With r²SCAN+rVV10, we obtain for the band of the O-H stretch of hydrogen-bonded OH bonded to Hf and Si (one mode per cell) at the reacting site after the step O-H* + HfCl4 → O-HfCl3* + HCl on α-quartz SiO2(0001) covered with geminal silanols at a density of 9.7 nm⁻² (cell area 1.4 nm²) (remark: not checked against measurements; the product may have lower forms) an infrared intensity (per cell, field normal to the surface) of 18 km/mol.

Calculations on the band of the Si-H stretch of SiH2 bonded to C and Ge (2 modes per cell) at the reacting site after the step SiH3CH3(g) → SiH2CH3* + H* (at the two atoms of one dimer (bare Si and bare Ge)) on clean Si(001)-2×1 (2.4 nm² cell) with r²SCAN+rVV10 (remark: not checked against measurements; the product may have lower forms) yield an infrared intensity (per cell, field normal to the surface) of 25 km/mol.